In1 Ir3 (space group Pm-3m) was studied in AM05, where its near-Fermi-level density of states (DOS, window half-width ≈ 0.2 eV) equals 1.020 states/eV per atom, its shear modulus (VRH average) equals 98.56 GPa, its Young's modulus (Voigt–Reuss–Hill average) equals 264.9 GPa, its stiffness matrix element C11 equals 356.1 GPa, its stiffness matrix element C12 equals 245.8 GPa and its stiffness matrix element C44 equals 145.3 GPa.